Crystal  System  Method  Remark  ⁷¹Ga quadrupolar coupling constant C_Q [MHz]  Electric field gradient asymmetry parameter
amorphous ternary oxide containing indium and gallium in a mole ratio of 1 to 5  Ga atom (bonded to 4 O; 3.91 Å from the defect) at interstitial H (charge +1; as a hydroxyl; nearest metals Ga at 2.2 Å, Ga at 2.5 Å, In at 2.6 Å, Ga at 2.8 Å and Ga at 3.0 Å)  r2SCAN meta-GGA  such values missed their lab check; a learned potential made the glass  -22.1  0.75